According to RPBE//r2SCAN+rVV10, the etch step (*As)2(*AsH)InBr → the surface without it + InBr(g) (InBr leaving; once the site has reacted with 1 HBr) on bare InAs(110) surface (1.57 nm² slab cell) (remark: not checked against measurements) has a ΔE$_r$ for forming the separated products of 1.25 eV.
At the optB88-vdW//rev-vdW-DF2 level, the reaction AlH$_2$(CH$_3$)* → AlH$_2$* + CH$_3$* on Al-terminated D0₂₃-ZrAl$_3$(110) (remark: this method puts whole depositions too far uphill) shows a reaction energy for separately adsorbed reactants and products of 0.56 eV.
At the RPBE//rev-vdW-DF2 level, the elementary step Pt(CH$_3$)$_2$(CO)$_2$* + * → Pt(CH$_3$)$_2$(CO)* + CO* on Pt(111) (remark: this method puts whole depositions too far uphill) shows a reaction energy for separately adsorbed reactants and products of -0.32 eV.
According to r2SCAN+rVV10, the reaction O-H* + O-ZnEt* → (O)2Zn* + C2H6 (later ligand exchange; following O-H* + ZnEt2 → O-ZnEt* + C2H6; the grafted Zn is bonded to one O and two OH of the surface) on hydroxylated (010) surface of β-Ga$_2$O$_3$ with terminal and bridging OH densities of 5.8 and 5.8 nm⁻², respectively (in-plane supercell area 1.37 nm²) (remark: not checked against measurements) has a ΔE to the non-interacting products (reaction energy) of -0.04 eV, a reaction energy to the adsorbed products, before desorption of -0.41 eV and a ΔE$_{des}$ of the gaseous product of 0.37 eV.
According to RPBE//r2SCAN+rVV10, the reaction O-Pd(acac)* + N2H4 → O-Pd(NHNH2)* + Hacac (co-reactant's ligand exchange; following O-H* + Pd(acac)2 → O-Pd(acac)* + Hacac; the grafted Pd is bonded to one O and one OH of the surface) on α-cristobalite SiO$_2$(101) with a single-silanol density of 4.9 nm⁻² (A$_{cell}$ = 1.63 nm²) (remark: not checked against measurements) has an E(separated products) − E(separated reactants) of 0.12 eV, a final-state energy with the by-product desorbed, referenced to the isolated reactants (best site found) of -0.13 eV, a ΔE$_{rxn}$ from separated reactants to products still adsorbed on the surface of 0.39 eV and an energy required to desorb the gaseous product of -0.27 eV.
According to r2SCAN+rVV10, the ligand transfer F* + Hacac → acac* + HF, which hands acac to a top Ga atom (originally bonded to 5 F) on a-GaF$_3$ (1.39 nm² slab cell) (remark: not checked against measurements; one site of one small amorphous model; other bonds change too) has a reaction energy to the adsorbed products, referenced to the separated reactants, excluding desorption of -1.20 eV.
At the RPBE//rev-vdW-DF2 level, the reaction Rh(C2H4)2(Cp)* + O* → Rh(cyclo[CCHCHCHCH])(C2H4)2* + OH* on Rh(100) (remark: this method puts whole depositions too far uphill; an adsorbate's ring lies on the surface, and has nearly left its metal) shows a reaction energy for separately adsorbed reactants and products of -0.81 eV.
According to rev-vdW-DF2, the reaction Hf(N(CH3)2)2(NH3)(Cp)* → Hf(N(CH3)2)2(Cp)* + NH3* on Hf/N-terminated HfN(100) (remark: this method puts whole depositions too far uphill) has a reaction energy for separately adsorbed reactants and products of -0.87 eV.